Simulation summary

r2SCAN predicts that a Ge vacancy near the interface of GeO2 on Ge(001) (5.1 Å into the Ge from interface 1, at a site bonded to 4 Ge) (remark: one site in one model; one charge is only metastable; not converged with the cell's size; the same calculation in HSE06 missed its lab check) has a thermodynamic transition level ε(0/-1) relative to the Ge valence band maximum of -0.05 eV and a thermodynamic transition level ε(-2/-3) relative to the Ge valence band maximum of 0.59 eV.

ωB97M-V/SMD//B3LYP-D4 predicts that the oxidation by HO$_2$⁻(aq) of the Si-C bond of the Si(OSiH$_3$)$_2$(OH)-CH$_3$ cluster, a model of low-k organosilicate (3 further explicit waters, etchant at 1 mol/L, multistep oxidation) (remark: this method missed its lab check) has a free energy of the pre-reaction complex with respect to the isolated reactants at 25 °C of -6.6 kJ/mol, a ΔG‡(TS1) vs. separated reactants (Si–O formation, 25 °C) of 35.8 kJ/mol, a Gibbs free energy of the intermediate (adduct) relative to the separated reactants at 25 °C of 22.0 kJ/mol and a Gibbs free energy of the product complex relative to the separated reactants at 25 °C of -343.5 kJ/mol.

RPBE on r2SCAN geometries gives interstitial Sn in Mo2C in Pbcn (remark: not checked against measurements) an E$_{sol}$(Sn) vs. bulk Sn of 7.55 eV.

RPBE//r2SCAN+rVV10 predicts that the removal of one surface atom as AsH3(g) on initially bare GaAs(110), after adsorbing 11.8 H per nm² (1.35 nm² cell) (remark: not checked against measurements; a rebuilt layer, which a real surface needn't reach; an upper bound) has an energy of removal at the most favourable site found, using surface ligands where any are needed of 0.69 eV.

r2SCAN gives Ca-doped InP (F-43m, 3.1×10²⁰ cm⁻³, 1.56% of In sites substituted) (periodic array of neutral dopants, at the undoped r2SCAN+rVV10 lattice, site symmetry -43m) (remark: not checked against measurements) a mean nearest-neighbour distance of calcium of 2.715 angstrom, a displacement of the Ca atom from its ideal lattice site of 0.00 angstrom and a mean NN distance d$_{NN}$ of the replaced atom (undoped host) of 2.549 angstrom.

harmonic transition-state theory on optB88-vdW//rev-vdW-DF2 gives the reaction Rh(MeCp)(chd)* → Rh(chd)* + (MeCp)* on Rh(111) precovered with 7.6 CO per nm² (1.57 nm² cell, chd: 1,3-cyclohexadiene) (remark: the same calculation in rev-vdW-DF2 missed its lab check on clean surfaces' barriers; any barrier to entering the layer is left out; the saddle is mainly another motion than the bond's breaking; may be too fast, as any rise to the separated fragments isn't counted) a log10(s$_r$) at 300 °C, with s$_r$ the reactive sticking coefficient without blocking by the layer of 0.0.

r2SCAN gives an O vacancy holding one H in amorphous Ga-Zn oxide (Ga:Zn = 5:1) (charge -1, with H bonded to Ga at 1.55 Å, Ga at 2.20 Å, and 2.56 Å from the nearest O) (remark: a learned potential made the glass; this method's wavenumbers just missed their lab check) a frequency of the highest harmonic H mode of 1916 cm⁻¹ and a Q$_B$(H) of -0.41 e.

ωB97X-D3(BJ) predicts that gaseous Ti(SiMe3)(OMe)3⁺ (doublet, rearranged, cation of: trimethoxo(trimethylsilyl)titanium) has a distance between the titanium and silicon atoms of 3.020 angstrom and a shortest Ti–O distance of 1.769 angstrom.

PBE0-D3(BJ)//ωB97X-D3(BJ) predicts that the ionizing electron–Cr(CO)$_4$(PF$_3$) collision in the gas phase that yields the Cr(CO)$_4$ cation, a neutral PF$_3$ fragment and 2 free electrons (remark: not checked against measurements; a ground state's spin is unsure) has a thermodynamic energy threshold E$_{thr}$ at 0 K of 8.52 eV.

HSE06 gives Mn incorporated on the Si sublattice (Mn$_{\mathrm{Si}}$) in β-carborundum (3C polytype, charge -1, spin 2, about Cs symmetry, nucleus: Mn with 4 C at 2.01 to 2.02 Å, part of the defect and with the most spin) a local spin population from Voronoi analysis of 3.817 electrons, a s-projected spin magnetization within the atom's PAW sphere of 0.029 electrons, a p contribution to the site's PAW-sphere spin magnetisation of 0.067 electrons and a N$_d$↑ − N$_d$↓ in the atom's PAW sphere of 3.577 electrons.

PBEsol on HSE06 geometries gives C on N's site next to Mg on Al's site in wurtzite AlN in P63mc (charge 0, spin 1, about Cs symmetry, nucleus: Mg with 3 N at 1.99 Å and 1 C at 2.24 Å, part of the defect, 2.24 Å from the atom with the most spin) (remark: the ground state is unsure) a ²⁵Mg nuclear quadrupole coupling constant of 17.8 MHz and a local spin population from Voronoi analysis of 0.061 electrons.

G0W0@ωB97X-D3(BJ)//ωB97X-D3(BJ) gives gaseous Cu(acac)2 (name: bis(acetylacetonato)copper) (remark: not checked against measurements) a binding energy of occupied level 43, counted from the highest, with levels of like energy grouped of 16.2 eV, a binding energy of occupied level 44, counted from the highest, with levels of like energy grouped of 16.5 eV, a binding energy of occupied level 45, counted from the highest, with levels of like energy grouped of 16.7 eV, a binding energy of occupied level 46, counted from the highest, with levels of like energy grouped of 17.1 eV, a binding energy of occupied level 47, counted from the highest, with levels of like energy grouped of 18.2 eV and a binding energy of occupied level 48, counted from the highest, with levels of like energy grouped of 19.1 eV.

rev-vdW-DF2//r2SCAN+rVV10 gives the reaction Y* + F* + Al(CH3)3(g) → Y(CH3)* + AlF(CH3)2(g) at the added Y atom (originally bonded to 6 F) on YF$_3$ (010) with one YF$_3$ unit added (1.66 nm² cell) (remark: not checked against measurements) a reaction energy for uptake of the ligand of 0.64 eV.

RPBE on r2SCAN geometries gives Mn diffusing by the vacancy mechanism in hexagonal Re (rhenium) in P6$_3$/mmc (on Re's site, paired with a vacancy of Re) a magnetic moment of Mn at the transition state of 1.69 μB.

r2SCAN+rVV10 gives the ligand transfer F* + Al(C2H5)3 → C2H5* + AlF(C2H5)2, which hands C2H5 to a top Si atom (originally bonded to 3 O and 1 F) on α-cristobalite SiO2(101) with 4.9 F per nm² (1.63 nm² cell) a zero-point vibrational energy correction to the barrier from the adsorbed state of 0.02 eV, a zero-point energy correction to the transition-state energy, relative to the separated reactants of 0.05 eV, a ZPE correction to E$_{ads}$ before reaction of 0.03 eV and a ZPE(separated products) − ZPE(separated reactants) of 0.03 eV.

r2SCAN predicts that substitutional C on an O site with added H near the amorphous SiO$_2$/amorphous InGaZnO$_4$ interface (1.7 Å into the amorphous InGaZnO4 from interface 1) (remark: one site in one model; includes a wider rearrangement of the stack; an unsure charge correction; its depth differs with its charge; the passivant doesn't stay bonded at the defect; a nearby site is lower; a lower state of another sort isn't counted; not checked against measurements) has an energy of reaction for passivation, atoms referenced to H$_2$ molecules, Fermi energy at midgap of a-InGaZnO$_4$ (negative = exothermic) of -1.28 eV.